Simulation summary

Calculations on Au2ScF5 (Immm) (at 6 GPa) with MACE-MPA-0 (machine-learned potential) yield an average volume per atom of 14.2 Å³/atom.

With LDA, we obtain for aluminum tantalate (F-43m) an E_f of -3.09 eV atom⁻¹.

Calculations on Ba3OSn (Imma) with HSE06 yield an E_f of -1.50 eV atom⁻¹.

Calculations on At2Cl2Cs2Pb (I4/mmm) (-2% uniaxial strain along [110]) with PET-MAD-S 1.6 (machine-learned potential) yield a strain energy Es of 1.449 meV/atom and a σ (uniaxial, tension positive) of -0.511 GPa.

With GAM, we obtain for Al3As3B5P5 (P3m1) an average volume per atom of 15.5 Å³/atom.

Calculations on fluorite-type yttrium dihydride with RPA@r²SCAN yield an E_f of -0.76 eV atom⁻¹. In the lab, it shows a formation enthalpy of -226 kJ/mol (from hydrogen-saturated metal and H2 gas, van't Hoff plot).

Calculations on HfRuRhGa (F-43m) with r2SCAN (remark: without LO-TO splitting) yield a highest Γ-point phonon frequency of 216 1/cm.

Calculations on CNaP (Cc) with PBEsol yield a static dielectric constant ε0 of 10.0.

With revM11, we obtain for Si5Sn (P2/m) (remark: doubtful) a calculated direct band gap of 4.443 eV.

With MACE-MPA-0 (machine-learned potential), we obtain for Mg2HgSeTe2 (Cm) a bulk modulus B0 of 36 GPa.

With PBEsol, we obtain for Ge2Hf3SiW3 (P-62m) an elastic stiffness constant C33 of 269.0 GPa, an elastic stiffness constant C44 of 122.5 GPa, a ν_VRH of 0.296, a polycrystalline longitudinal elastic wave velocity vl of 4.810 km s⁻¹, a polycrystalline transverse sound velocity of 2.589 km s⁻¹ and a Debye temperature from elastic constants of 338.0 K.

With HSE06, we obtain for NiPd2 (I4/mmm) a magnetic moment of 0.60 μ_B/atom.

Calculations on AlAuMg4 (I422) with EAM (force field) (remark: doubtful: it relaxed to a cell whose proportions differ from the given one's by over 8%) yield an elastic stiffness constant C44 of 25.97 GPa, a ν_VRH of 0.404, a polycrystalline longitudinal elastic wave velocity vl of 4.272 km s⁻¹, a polycrystalline transverse sound velocity of 1.716 km s⁻¹ and a Debye temperature from elastic constants of 209.4 K.

Calculations on Au4HfMg2Zr (P4/mmm) with PET-MAD-S 1.6 (machine-learned potential) yield a bulk modulus B0 of 87 GPa.

With HSE06, we obtain for GeO8Zr3 (P-43m) (on the lattice of Zr3SnO8) a calculated E_gap of 5.53 eV.

Calculations on Ta2TiW (P4/mmm) with MS1 yield an average volume per atom of 17.0 Å³/atom.